We ran PBEsol on Al$_{3}$PAsSb in Imm2 (remark: without LO-TO splitting) and found that its highest phonon wavenumber at q = 0 (without LO–TO splitting) is 400 cm-1.